Computed values

Compound & Space group & Case & Functional & Result \\
\hline
tetragonal magnesium zirconium antimonide MgZrSb & I4/mmm, no. 139 & - & DFT-r2SCAN & bulk elastic modulus 71 GPa \\
BiPtSbO6 & P-31c & - & r2SCAN+rVV10 & bulk elastic modulus 158 GPa \\
Sr2Cd6In & P-3m1 & - & DFT-r2SCAN & computed energy gap 0.00 eV \\
Hf$_{2}$InC MAX phase & P6$_{3}$/mmc, no. 194 & - & linear response in r2SCAN & electron-phonon coupling constant 0.17 \\
monoclinic GeSi$_{2}$O$_{6}$ & C2/c, no. 15 & - & DFT-r2SCAN & ΔH$_{f}$ -2.56 eV atom⁻¹ \\
hexagonal niobium molybdenum telluride NbMoTe$_{4}$ & P-6m2, no. 187 & gap: HSE06, wavelength: 365, period: 100, width: 30, height: 150 & Meep, on r2SCAN & polarization extinction ratio (PER) of the wire grid at 365 nm 36.5 dB; wire grid polarizer transmission (365 nm) 62 % \\
trigonal magnesium zinc selenide MgZn$_{4}$Se$_{5}$ & P3m1, no. 156 & - & DFT-HSE06 & lattice thermal conductivity along the most conductive direction at 300 K from the Boltzmann transport equation with HSE06 13.47 W/mK \\
double perovskite Ba$_{2}$MgMoO$_{6}$ & - & - & r2SCAN+U & cell volume per atom 13.3 Å³ per atom \\
CaH2P2O7 & C2/c & - & r2SCAN+rVV10 & cell volume per atom 11.7 Å³ per atom \\
monoclinic Cu$_{2}$HgSiTe$_{3}$Se & Cm, no. 8 & - & DFT-r2SCAN & bulk elastic modulus 56 GPa \\
tetragonal Fe$_{4}$CoAl$_{5}$ intermetallic & P4/mmm, no. 123 & (1 0 3) surface plane & DFT-r2SCAN & γ$_{surf}$ 1.92 J/m² \\
cubic calcium magnesium oxide Ca$_{6}$Mg$_{2}$O & Fm-3m, no. 225 & - & DFT-r2SCAN & r2SCAN electron-phonon resistivity at 300 K in the lowest-resistivity direction, including any SOC correction 34.81 μΩ-cm \\